With DFT (PBEsol), we obtain for Ag₇Al₃ [C2/m] (remark: doubtful: the k-mesh, or the interpolation on it, may be too coarse) a N(E) within ~0.2 eV of EF of 0.237 states/eV per atom.
With HSEsol, we obtain for LaGa [Pm-3m] a N(E) within ~0.2 eV of EF of 0.348 states/eV per atom and a mean Fermi velocity ⟨vF⟩ of 5.363 10⁵ m/s.
Calculations on LaCu₂Ga₂ [P4/nmm] with r2SCAN+rVV10 yield a N(E) within ~0.2 eV of EF of 0.588 states/eV per atom.
Calculations on ZnGaSnSb₃ [Imm2] with optB86b-vdW yield a N(E) within ~0.2 eV of EF of 0.056 states/eV per atom.
Calculations on Hf4FeCuP2 [Pm] (+3% uniaxial strain along [001], other dimensions held) with BEEF-vdW yield a N(E) within ~0.2 eV of EF of 0.631 states/eV per atom.
With AM05, we obtain for ZrTa3 [Fm-3m] (on the lattice of TiTa3) a N(E) within ~0.2 eV of EF of 1.433 states/eV per atom, a mean Fermi velocity ⟨vF⟩ of 5.115 10⁵ m/s, a Hill shear modulus of 59.17 GPa, an E_Hill of 163.1 GPa, an elastic stiffness constant C11 of 295.5 GPa and an elastic stiffness constant C12 of 187.5 GPa.
Calculations on NbCr₃C₄ [Pm3̄m] (biaxially strained by -3% in the (001) plane, cell otherwise fixed) with r2SCAN meta-GGA yield a N(E) within ~0.2 eV of EF of 0.545 states/eV per atom, a spin polarization near the Fermi level of 72.89 % and a max. atomic spin moment ms of 2.023 μ_B.
With DFT (PBEsol), we obtain for CaZr₂Pt₃ [P4/mmm] a N(E) within ~0.2 eV of EF of 0.730 states/eV per atom.
With OFR2, we obtain for LaCoSn₆ [P4/mmm] (under 0.5 GPa pressure) a N(E) within ~0.2 eV of EF of 0.802 states/eV per atom.
Calculations on Hf₃Zr₃VBi₂ [P6̄2m] with HSE12 yield a N(E) within ~0.2 eV of EF of 0.587 states/eV per atom.
Calculations on NiZn7 [Fm-3m] with BEEF-vdW yield a N(E) within ~0.2 eV of EF of 0.328 states/eV per atom.
Calculations on MAX-phase V₂GaC (under uniaxial strain of +1% in the [11̄00] direction) with r2SCAN+rVV10 yield a N(E) within ~0.2 eV of EF of 0.561 states/eV per atom, an energy difference ΔE with respect to the unstrained lattice of 1.077 meV per atom and a uniaxial stress σ (positive in tension) of 2.957 GPa.
With OFR2, we obtain for SrMgCu4Sn2 [R-3m] a N(E) within ~0.2 eV of EF of 0.306 states/eV per atom.
With LAK, we obtain for TiPd₃ [Pmmn] (+3% equibiaxial strain in (001)) (remark: doubtful: the average over energy may be far from the value at the Fermi level itself, and can even change the other way) a N(E) within ~0.2 eV of EF of 0.536 states/eV per atom.
Calculations on MnFe₂Ge₃ [Cmmm] with DFT-LDA yield a N(E) within ~0.2 eV of EF of 0.693 states/eV per atom, a spin polarization near the Fermi level of -49.63 % and a max. atomic spin moment ms of 1.560 μ_B.
With rev-vdW-DF2, we obtain for GeSb₂S₄ [R3̄m] a N(E) within ~0.2 eV of EF of 0.386 states/eV per atom and a total energy with respect to the I4̄m2 structure of 125.5 meV per atom.